First-principles data

Formula	System	Functional	Remark	Defect level (+2/+1) above EV of 4H-SiC [eV]
model 4 of a normal C-C bond with 2 extra H atoms near the SiO2/polar 4H-SiC interface	interface 1 (SiO2 on the silicon face, (0001), of 4H-SiC), 1.1 Å into the 4H-SiC	HISS	one site in one model; a metastable level in HSE06; the passivant doesn't stay bonded at the defect; its depth differs with its charge; the same calculation in HSE06 missed its lab check	1.25